DFT results

DFT (PBE) gives orthorhombic Ti$_3$Co$_2$NiSi$_3$(1 1 0) surface (Amm2, #38) (film 7.0 angstroms in thickness) a mean nearest-neighbor separation of 2.323 Å, a film thickness (nucleus to nucleus) of 6.536 Å and a shortest interatomic contact of 2.229 Å.